When the neutral v_Mo defect in MoVS₂Se₂ (P3m1) (relative to the pure elements, supercell of 24 atoms) is calculated with LDA (remark: doubtful: it includes the strain energy of another functional's geometry), the formation enthalpy is 5.9 eV.
We ran GGA-PBE on the neutral V_N defect (site 5 of 7) in Hf₅ZrTiN₇ (Cm) (relative to the pure elements, supercell of 42 atoms) and found that its formation enthalpy is 2.9 eV.
When the neutral Hᵢ defect in YSc₅N₆ (P3̄m1) (relative to the pure elements, supercell of 36 atoms) is calculated with LDA, the formation enthalpy is 0.3 eV.
We ran MACE-MPA-0 (machine-learned potential) on the neutral V_Si defect (site 1 of 2) in SnSi₅C₆ (P31m) (relative to the pure elements, supercell of 36 atoms) and found that its formation enthalpy is 5.8 eV.
When the neutral Bᵢ defect in In₂GaB₃N₃P₃ (P31m) (relative to the pure elements, supercell of 36 atoms) is calculated with MACE-MPA-0 (machine-learned potential), the formation enthalpy is 1.3 eV.
When the neutral V_O defect (5-fold site) in LuBa₂Cu₃O₆ (P4/mmm) (relative to the pure elements, supercell of 48 atoms) is calculated with r2SCAN+rVV10 (remark: doubtful: it includes the strain energy of another functional's geometry), the formation enthalpy is 4.6 eV.
When a neutral Al vacancy (11-fold site) in Pt2Al3 (P-3m1) (under -0.8% of biaxial strain in the (0001) plane, 30-atom cell, Al-rich) is calculated with r²SCAN (remark: doubtful: it includes the strain energy of another functional's geometry), the formation enthalpy is 2.9 eV.
When the neutral P_As defect (site 1 of 2) in Al₃PAs₂ (P3m1) (relative to the pure elements, supercell of 54 atoms) is calculated with revPBE+D3 (remark: doubtful: it includes the strain energy of another functional's geometry), the formation enthalpy is -0.3 eV.
When the neutral V_Ti defect in TiSnS₄ (I4̄) (relative to the pure elements, supercell of 30 atoms) is calculated with LDA, the formation enthalpy is 4.1 eV.
When a neutral N interstitial in simple cubic Ge (Pm-3m) (32-atom cell, from the pure elements) is calculated with RPBE (remark: doubtful: it includes the strain energy of another functional's geometry), the formation enthalpy is 3.3 eV.
When the neutral Be_Au defect in FeSi-type AuBe (32-atom cell, Be-rich growth conditions) is calculated with PET-MAD-S 1.6 (machine-learned potential), the formation enthalpy is 0.7 eV.
When the neutral Liᵢ defect in zinc monoxide (ZnO) (R3m) (32-atom supercell at +1% equibiaxial strain parallel to (111), O-rich growth conditions) is calculated with GGA-PBEsol (remark: doubtful: it includes the strain energy of another functional's geometry), the formation enthalpy is -0.8 eV.
When the neutral V_Mo defect (next to 2 Mo, 1 Se and 5 Te) in a sheet of WMo₃Se₂Te₆ (relative to the pure elements, supercell of 24 atoms) is calculated with rVV10, the formation enthalpy is 2.1 eV.
When the neutral V_Al defect in HAlO₂ (Cmc2₁) (relative to the pure elements, supercell of 32 atoms) is calculated with MACE-MPA-0 (machine-learned potential) (remark: doubtful: it includes the strain energy of another functional's geometry), the formation enthalpy is 12.3 eV.
We ran PBE+D3(BJ) on the neutral V_Hg defect in HgZnSSe (R3m) (relative to the pure elements, supercell of 28 atoms) (remark: doubtful: it includes the strain energy of another functional's geometry) and found that its formation enthalpy is 0.9 eV.
We ran LDA on the neutral V_N defect in ZrMoN₂ (P6̄m2) (relative to the pure elements, supercell of 36 atoms) (remark: doubtful: it includes the strain energy of another functional's geometry) and found that its formation enthalpy is 3.7 eV.
When the neutral V_Ag defect (site 6 of 10) in Ag₁₀Cu₂Sn₃Sb (Pm) (relative to the pure elements, supercell of 32 atoms) is calculated with GGA-PBEsol, the formation enthalpy is 0.4 eV.
We ran GGA-PBEsol on the neutral Hᵢ defect in Si₂SnGe (Pmm2) (relative to the pure elements, supercell of 24 atoms) and found that its formation enthalpy is 0.9 eV.
We ran PET-OMat-S (machine-learned potential) on the neutral V_In defect in Sc₃InN₄ (Fmmm) (relative to the pure elements, supercell of 32 atoms) and found that its formation enthalpy is 4.3 eV.
We ran SevenNet-0 (machine-learned potential) on a neutral In vacancy in InGa2N3 (P63mc) (36-atom cell, from the pure elements) and found that its formation enthalpy is 5.3 eV.
We ran GGA-PBE on the neutral V_B defect (site 2 of 2) in AlBN₂ (Cm) (-0.5% biaxial epitaxial strain on (001) (ordered-phase indexing), 32-atom simulation cell, elemental phases as reference) and found that its formation enthalpy is 7.7 eV.
We ran GGA-PBEsol on the neutral Ti_Si defect in TiGeSi₂O₈ (Immm) (relative to the pure elements, supercell of 36 atoms) and found that its formation enthalpy is -0.8 eV.
We ran RPBE on the neutral V_Sn defect (site 3 of 3) in Hf₂ZrSn₃N₈ (P1) (relative to the pure elements, supercell of 28 atoms) (remark: doubtful: it includes the strain energy of another functional's geometry) and found that its formation enthalpy is 6.4 eV.
When a neutral C vacancy in CaCN2 (R-3m) (52-atom cell, from the pure elements) is calculated with r²SCAN, the formation enthalpy is 3.5 eV.
When the neutral V_Sc defect in ScAlN₂ (C2/m) (36-atom supercell under +1% (112̄0) biaxial strain ({110} of the parent cubic lattice), pure-element chemical potentials) is calculated with GGA-PBE, the formation enthalpy is 8.2 eV.
When a neutral Mo-on-W antisite in WMoSe4 (P-6m2) (24-atom cell, from the pure elements) is calculated with MS2 (remark: doubtful: it includes the strain energy of another functional's geometry), the formation enthalpy is -0.4 eV.
When a neutral Si vacancy (site 1 of 5) in Si5C (P-6m2) (36-atom cell, Si-rich) is calculated with PET-OMat-S (machine-learned potential), the formation enthalpy is 1.9 eV.
When the neutral V_Se defect (next to 3 W) in NbWS₂Se₂ (P3m1) (relative to the pure elements, supercell of 24 atoms) is calculated with optB88-vdW (remark: doubtful: it includes the strain energy of another functional's geometry), the formation enthalpy is 3.0 eV.
When the neutral V_Fe defect in barium monoferrite (BaFe₂S₄) (relative to the pure elements, supercell of 28 atoms) is calculated with SevenNet-0 (machine-learned potential), the formation enthalpy is 2.2 eV.
When the neutral V_Ti defect (next to 10 Al and 2 Ti) in Ti₂NbAl₅ (Pmm2) (relative to the pure elements, supercell of 32 atoms) is calculated with GGA-PBEsol, the formation enthalpy is 2.0 eV.
We ran TPSS on the neutral Cd_Zn defect in Cd₃ZnS₄ (P1) (relative to the pure elements, supercell of 32 atoms) (remark: doubtful: it includes the strain energy of another functional's geometry) and found that its formation enthalpy is 0.7 eV.
When the neutral Zr_Ge defect in ZrTiGe₂Si₂ (F222) (relative to the pure elements, supercell of 36 atoms) is calculated with r2SCAN+SOC (remark: doubtful: it includes the strain energy of another functional's geometry), the formation enthalpy is 0.7 eV.